| compound | space group | system | expt. | method | energy of formation [eV per atom] |
|---|---|---|---|---|---|
| Mn3TiN3 | P4/mmm | - | - | r2SCAN | -0.97 |
| Sr8V6O19 | C2 | - | - | r2SCAN+U | -2.94 |
| Sc2MgGeP4 | Pc | - | - | r2SCAN+rVV10 | -0.98 |
| CoFe3V2O10 | P2_1/c | - | - | r2SCAN+U | -1.92 |
| cubic lithium iodide | - | - | formation enthalpy = -270.41 kJ/mol, or -1.4013 eV/atom (298.15 K) | r2SCAN | -1.37 |
| As2TeS2 | P4/mbm | - | - | r2SCAN+rVV10 | -0.02 |
| Sr2Ge2Si | Cmcm | - | - | r2SCAN | -0.55 |
| CsVN2 | Fd-3m | - | - | r2SCAN+rVV10 | -1.03 |
| ZrTi2N3 | Immm | - | - | r2SCAN | -1.89 |
| CaSmCoRuSi2 | P4/nmm | - | - | r2SCAN | -0.66 |
| cubic ruthenium diselenide | - | - | formation enthalpy = -161.5 kJ/mol, or -0.5579 eV/atom (pyrite type, 298 K) | r2SCAN+rVV10 | -0.55 |
| Ag2Bi3Te6 | R-3m | ISPIN = 1 | - | r2SCAN+rVV10 | -0.18 |
| SnGe | C2/m | - | - | r2SCAN | 0.04 |
| Pb3ZrO5 | P-1 | ISPIN = 1 | - | r2SCAN+rVV10 | -2.06 |
| MnRhBe2 | Fm-3m | - | - | r2SCAN | -0.49 |
| GaMoO3 | R-3 | - | - | HSE06 | -1.79 |
| Ga2RuO6 | P4_2/mnm | - | - | r2SCAN+rVV10 | -1.55 |
| Cs2SbCl6 | I41/amd | - | - | HSEsol | -1.50 |
| GaZrO4 | P-1 | - | - | r2SCAN | -2.64 |
| NiC (nickel monocarbide) | R-3m | - | - | r2SCAN+rVV10 | 0.16 |
| W2CuSn | P4/nmm | - | - | r2SCAN | 0.28 |
| Sr2YAlO5 | P2_1/c | - | - | r2SCAN | -3.35 |
| Ba2TeF2 | I4/mmm | - | - | r2SCAN+rVV10 | -3.40 |
| NaCrTe2 | P6_3mc | - | - | r2SCAN | -0.76 |